a learned potential (on structures that it relaxed and DFT didn't) predicts that monoclinic NaMnB2O5 (C2/c) (ion: Na, by: vacancy, directions: 1) has a MLIP migration energy for vacancy-mediated Na diffusion along the most favorable pathway of 1.41 eV.
the learned potential PET-MAD (on structures that it relaxed and DFT didn't) gives rocksalt NaF (Fm-3m) (ion: Na, by: vacancy) a MLIP migration energy for vacancy-mediated Na diffusion along the most favorable pathway of 0.75 eV and a Na vacancy migration barrier for 3D diffusion (machine-learning potential) of 0.75 eV.
a learned potential (on structures that it relaxed and DFT didn't) gives orthorhombic Na2CdO2 (Pbcn) (ion: Na, by: vacancy, directions: 1) a MLIP migration energy for vacancy-mediated Na diffusion along the most favorable pathway of 0.17 eV.
a learned potential (on structures that it relaxed and DFT didn't) predicts that monoclinic Na3MgNbO5 (C2/m) (ion: Na, by: vacancy, directions: 1) has a MLIP migration energy for vacancy-mediated Na diffusion along the most favorable pathway of 0.93 eV.